RPBE on rescaled r2SCAN geometries run on excess fluorine atom in a-MoN, in one cell, at the highest saddle of the easiest endless path, with nearby atoms Mo 2.07, Mo 2.13, N 2.26, N 2.30, N 2.35, Mo 2.40, Mo 2.56 Å away, without zero-point energy (remark: not checked against measurements; a most stable site has a host atom moved to another place, and a lower one may have been missed; for H in metallic glasses such barriers are mostly above the measured ones; a learned potential made the glass) finished: activation energy of diffusion = 2.12 eV
r2SCAN+rVV10//rev-vdW-DF2 run on the reaction SiCl* → Cl* + Si* on Si-terminated TiSi(210) (axes b < c < a) (remark: not checked against measurements) finished: reaction energy (each species adsorbed separately) = -0.33 eV
r2SCAN+rVV10 run on Pca2₁ Hf0.5Zr0.5O2 with 12.5% Nb on cation sites and 6.25% N on anion sites, fully relaxed, one Hf14Zr14Nb4O60N4 special quasirandom structure (SQS), single-domain, x_1 along the long axis and x_3 along P, with P referenced to fluorite (remark: not checked against measurements) finished: elastic constant C11 = 386 GPa, elastic constant C22 = 405 GPa, elastic constant C33 = 402 GPa, elastic constant C23 = 135 GPa, elastic constant C13 = 112 GPa, elastic constant C12 = 144 GPa
CCSD(T) with measured sublimation enthalpies run on the reaction Rh(acac)(CO)2(g) → Rh(s) + 3/2 C2H2(g) + 4 CO(g) + 2 H2(g), acac: acetylacetonate finished: reaction enthalpy at 298 K = 5.59 eV
r2SCAN+rVV10 run on Er-doped tetragonal (P42/nmc) HfO2 with Er on 6.25% of cation sites and compensating vacancies on 1.56% of O sites, fully relaxed Hf30Er2O63 supercell, one special quasi-random structure finished: mean Bader charge of Er = 2.23 e, mean Bader charge of Hf = 2.74 e, mean Bader charge of O = -1.37 e
harmonic transition-state theory on rev-vdW-DF2 run on surface decomposition of SiClF3* to SiF3* + Cl* on the Si termination of Mo5Si3(110) (remark: this method missed its lab check on barriers) finished: log10 of the forward rate constant in s⁻¹ (200 °C) = 6.8, log10 of the forward rate constant in s⁻¹ (300 °C) = 7.7, log10 of the forward rate constant in s⁻¹ (400 °C) = 8.3, log10 of the backward rate constant in s⁻¹ (300 °C, per site at unit coverages) = -3.7, log10 of the reaction probability per collision from the gas (300 °C) = -6.0
ωB97M(2)//PBE0-D3(BJ) run on the gas-phase reaction RhHF2 → RhF + HF (remark: not checked against measurements) finished: activation enthalpy at 298 K (one step) = 80.4 kJ/mol
binary-encounter-Bethe (BEB) theory on Hartree-Fock orbitals with an ωB97M-V threshold run on gaseous FeI, name: iron monoiodide (remark: not checked against measurements; Hartree-Fock's electronic state may differ from DFT's; a ground state's spin is unsure) finished: total electron-impact ionization cross section at 8 eV = 0.0769 Å², total electron-impact ionization cross section at 10 eV = 0.583 Å², total electron-impact ionization cross section at 12 eV = 1.89 Å², total electron-impact ionization cross section at 15 eV = 3.83 Å², total electron-impact ionization cross section at 20 eV = 6.05 Å², total electron-impact ionization cross section at 30 eV = 8.35 Å²
r2SCAN+rVV10 run on Ir(111), with a quarter layer of O in fcc hollows (2×2), after adsorbing 3.9 Cl per nm², 1.02 nm² cell (remark: from a provisional projection) finished: mean Cl-Ir ICOHP (added Cl bonded to 1 Ir) = -3.48 eV, mean Cl-Ir bond order ICOBI (added Cl bonded to 1 Ir) = 0.52
HSE06 on r2SCAN geometries run on amorphous indium zinc oxide with an atomic In:Zn ratio of 1:2, In atom (bonded to 6 O at 2.10 to 2.26 Å), defect-free quenched configuration #1 (remark: such values missed their lab check, which had only other elements; a learned potential made the glass) finished: quadrupole coupling C_Q of ¹¹⁵In = -160 MHz
PBEsol ΔSCF on r2SCAN+rVV10 geometries run on hydroxylated wurtzite ZnO(0001), with 5.6 bridging OH per nm², surface Zn atom (bonded to 3 O, and to S of the adsorbate; 1.1 Å below the adsorbate-free surface's top heavy atom) beside reacted H2S (split into SH (on Zn) and H (on O)), coverage 0.92 per nm² (remark: its lab check passed, but had no case like this; the slab has an unscreened polarization field; the slab's own field lowers the top's lines by roughly 0.2 eV against the substrate's; its calibration, in a metal, may not carry over; other products may be lower) finished: core-level Zn 2p3/2 binding energy (from the vacuum level of the adsorbate-free surface, calibrated to one measured line) = 1024.44 eV
PBEsol on HSE06 geometries run on α-aluminum oxide, As substitutional on O (As_O), charge 0, spin 1/2, about C2 symmetry, nucleus: Al with 6 O at 1.86 to 1.97 Å, 4.72 Å from the atom with the most spin, mean of 2 alike finished: quadrupole coupling eQVzz/h of ²⁷Al = 1.79 MHz, net spin on the atom (in its Voronoi cell) = 0.007 electrons
r²SCAN run on a-In–Ga–Zn–O with cation ratio In:Ga:Zn = 3:1:2, Zn atom (bonded to 4 O; 2.86 Å from the defect) at an O vacancy (charge +2; the missing O was bonded to 1 In and 2 Zn; nearest metals Zn at 2.2 Å, In at 2.6 Å, Zn at 2.9 Å, Zn at 3.2 Å and In at 3.2 Å) (remark: such values missed their lab check; a learned potential made the glass) finished: quadrupole coupling C_Q of ⁶⁷Zn = -21.4 MHz, field-gradient asymmetry η = 0.78
ωB97M-V/C-PCM//B3LYP-D4 with no outer waters run on substitution of C2H3N3 for H2O in aqueous [Ru(H2O)6]²⁺ to form [Ru(C2H3N3)(H2O)5]²⁺, ligand, in any protonation state: 1,2,4-triazole (remark: the same calculation in ωB97M-V/SMD missed its lab check) finished: log10 of the binding constant at 25 °C = 9.0
HSE run on cuprite (copper(I) oxide), B substitutional on O (B_O), μi = μi(pure element) for every species (remark: not checked against measurements) finished: formation energy with Fermi level in mid gap = 3.97 eV, most stable charge with Fermi level in mid gap = 0.00 e, formation energy with Fermi level at valence band top (charge +1) = 3.11 eV, formation energy with Fermi level at valence band top (charge 0) = 3.97 eV, formation energy with Fermi level at valence band top (charge -1) = 5.27 eV
r2SCAN on r2SCAN+rVV10 geometries run on CH3-terminated amorphous SiO2 (4.1 Si-CH3 nm⁻²), Zr atom (in a molecule with no bond to the surface; bonded to 4 N) of intact adsorbed Zr(NEtMe)4, 0.69 nm⁻² coverage (remark: one small patch, and a learned potential made the glass) finished: Bader charge of Zr (ground state) = 2.33 e, Bader charge of Zr (with the core hole, counting its charge) = 2.23 e, adsorbate's gain of Bader electrons with the core hole (which overstates the charge transfer) = 0.05
r2SCAN ΔSCF run on monoclinic hafnia, O–Si complex (O_i–Si_Hf), charge 0, on the O site with 4 Hf at 2.14 to 2.25 Å, atom: Si with 5 O at 1.68 to 1.83 Å, part of the defect (remark: such values missed their lab check; the frozen core may make Si's shifts 10 to 20% too large) finished: core-level Si 2p binding-energy shift (relative to Si on Hf's site at charge 0) = 0.06 eV, initial-state part of the Si 2p shift (relative to Si on Hf's site at charge 0) = 0.20 eV, final-state (screening) part of the Si 2p shift (relative to Si on Hf's site at charge 0) = -0.14 eV
r2SCAN on HSE06 geometries run on 4H-silicon carbide [P63mc], vacancy–C complex (Vac_Si–C_Si), 4H polytype, charge -1, spin 3/2, on the hexagonal site of Si and the quasi-cubic site of Si, about Cs symmetry, nucleus: Si with 4 C at 1.87 to 1.92 Å, 1.88 Å from the atom with the most spin, mean of 2 alike finished: net spin on the atom (in its Voronoi cell) = 0.003 electrons
PW6B95-D3(BJ)//ωB97X-D3(BJ) run on gas-phase protolysis Pt(acac)2 + CH3OH → Pt(CH3O)(acac) + Hacac, Hacac: acetylacetone (enol), acac: acetylacetonate (remark: the same calculation in ωB97M-V missed its lab check on transition metals' reaction enthalpies) finished: reaction enthalpy at 298 K = 196.5 kJ/mol
rev-vdW-DF2 run on the reaction CH3CH(CH2)NCHCNC(CH2)CH2* → CH3CH(CH)NCHCNC(CH2)CH2* + H* on Ni(111) (remark: this method missed its lab check) finished: activation barrier from the adsorbed reactant = 0.42 eV
a mean-field microkinetic model on RPBE//rev-vdW-DF2 (worse than guessing on published processes) run on MoO2Cl2/H2O thermal ALD process for Mo on Mo(110), doses: 10 Pa for 2 s then 100 Pa for 10 s, with 5 s purges (remark: this model missed its lab check; saturation is unsure, as dense layers rebuild the surface; no growth of Mo, with solid Mo4O11 favoured; that may be false, as this functional puts deposition too far uphill) finished: net Mo growth per cycle (300 °C) = 0.00 atoms/nm², net Mo growth per cycle (400 °C) = 0.00 atoms/nm²
scalar-relativistic Hartree-Fock run on an isolated pair of neutral Li and Tl atoms, lowest electronic state found, relative to the separate atoms (remark: not checked against measurements; lacks spin-orbit coupling, which matters here) finished: interaction energy (2.2 Å apart) = 0.416 eV, interaction energy (2.4 Å apart) = 0.000 eV
transition-state theory on HSE06-D3(BJ)//r2SCAN+rVV10 run on hydroxylated monoclinic ZrO2 (-111) surface with a bridging OH density of 4.5 nm⁻², reaction O-H* + Ru(EtCp)2 → O-Ru(EtCp)* + EtCpH (Ru(EtCp)2 = bis(ethylcyclopentadienyl)ruthenium) at a full inhibitor layer of acetic acid (bound by AcOH + OH* → C2H3O2* + H2O; 4.5 per nm²), less one molecule per cell,, 1.33 nm² surface unit cell, gas-phase pressure of 10 Pa (remark: not checked against measurements; with estimated vibrations) finished: log10 of the net rate per site in s⁻¹, ignoring competing reactions (150 °C) = -26.5, log10 of the net rate per site in s⁻¹, ignoring competing reactions (250 °C) = -21.7, log10 of the net rate per site in s⁻¹, ignoring competing reactions (350 °C) = -18.5
LC-ωPBE-D3(BJ)/SMD//B3LYP-D4 run on breaking of the silicon–silicon bond in SiH3-SiH3 (a molecular model of silicon) by the HF2⁻ ion in water, plus 3 explicit H2O, etchant conc. 1 M, proceeding associatively (remark: this method missed its lab check; no saddle was found, so a constrained structure stands in for it; in ωB97M-V/SMD it lies below a neighboring minimum, so is no barrier from that side) finished: Gibbs energy of the second transition state relative to the separated reactants (Si-Si breaks, 25 °C) = 112.1 kJ/mol